First-principles data

We ran AM05 on Ti2SiO6 [C2] (-3% uniaxial strain along [001]) and found that its volume is 17.4 Å³/atom.

When Ti2NbCo9 [Cmmm] is calculated with DFT (PBEsol), the volume is 11.1 Å³/atom.

We ran DFT (PBEsol) on TaW7 [P2/m] and found that its volume is 15.9 Å³/atom.

We ran PET-OMat-S (machine-learned potential) on MgFeO3 [R-3] (-2% uniaxial strain along [0001]) and found that its volume is 10.3 Å³/atom.

We ran GFN1-xTB (tight binding) on TlTi5S8 [C2/m] and found that its volume is 17.7 Å³/atom.

When AuBiSn2O6 [Pmm2] is calculated with DFT (PBEsol), the volume is 14.4 Å³/atom.

When Cu3AgBr4 [P-43m] (+2% biaxial strain in the (001) plane) is calculated with CHGNet 0.3.0+D3(BJ) (machine-learned potential), the volume is 23.7 Å³/atom.

When Be5Zr [P6/mmm] is calculated with RPBE, the volume is 10.6 Å³/atom.